Simulation summary

compound, space group, case, functional, remark, result, measured
AsP, P21/m, "sheet, 3 layers", vdW-DF2, -, VBM depth below vacuum 5.21 eV, -
Cs2MnSnTe4, "Fddd, No. 70", "(001) slab, film thickness 12.7 Å", HISS, -, magnetic moment 0.62 μ_B/atom, -
SnPtO4, -, "neutral O vacancy (VO) (next to 2 Pt and 1 Sn) in a sheet, supercell of 36 atoms", DFT-HSE06, doubtful, electron affinity 5.57 eV, -
Cd4HgSeTe4, "P1, No. 1", "substitutional Ga on the Cd site (GaCd) (site 4 of 4), site fraction 1/12", DFT-r2SCAN, -, substitution energy 1.07 eV, -
Rh2AuIn, "P4/mmm, No. 123", "neutral Au vacancy (VAu), supercell of 32 atoms", mBEEF, -, "near-Fermi-level density of states (DOS, window half-width ≈ 0.4 eV) 0.856 states/eV per atom", -
Cr5Rh, "P4/mmm, No. 123", "substitutional Mo on the Cr site (MoCr) (13-fold site), site fraction 1/20", DFT-r2SCAN, doubtful, length of lattice vector a 2.979 Å; c-axis lattice parameter 9.057 Å; avg. dopant–NN distance (13 neighbors) 2.755 Å; atomic volume change ΔΩ/Ω0 1.329 %, -
LaFeAl2O6, "R3, No. 146", -, rSCAN, not the ground state; doubtful, calculated maximum gap around the Fermi energy 1.903 eV, -
Hf3GaN2, "P63/mmc, No. 194", -, r2SCAN+SOC, -, E_form -1.43 eV per atom, -
Pt2Si3, "P63/mmc, No. 194", "substitutional Ni on the Si site (NiSi) (4-fold site), site fraction 1/18", DFT-r2SCAN, -, "near-Fermi-level density of states (DOS, window half-width ≈ 0.4 eV) 0.289 states/eV per atom", -
Mg2Ni3P, "P63/mmc, No. 194", "(10-10) slab, film thickness 12.7 Å", DFT (LDA), doubtful: it includes the strain energy of another functional's geometry, E_surf 2.07 J m⁻², -
MgZrPtAg, "F-43m, No. 216", -, EAM (force field), -, bulk modulus B 146 GPa, -
Mg3PdIn, -, "(001) film, about 9 Å thick (on the ordered crystal's own axes), with Al for the outermost In", TM, -, E_vac − EF 3.80 eV, -
HfNbAu, "P4/nmm, No. 129", "(100) slab, film thickness 3.4 Å", DFT-PBEsol, -, E_vac − EF 3.80 eV, -
BeZn4Te5, "R3m, No. 160", "substitutional Li on the Zn site (LiZn) (site 3 of 4), site fraction 1/16", vdW-DF2, doubtful: it includes the strain energy of another functional's geometry, substitution energy -0.36 eV, -
LaScNiS3, "P21/m, No. 11", "(010) slab, film thickness 3.7 Å", DFT-r2SCAN, -, E_surf 0.78 J m⁻², -
hexagonal lanthanum bromide, "P63/m, No. 176", -, GW (G0W0 from r2SCAN), -, calculated maximum gap around the Fermi energy 5.918 eV; calculated HOMO-LUMO gap 5.918 eV, band gap 5.3 eV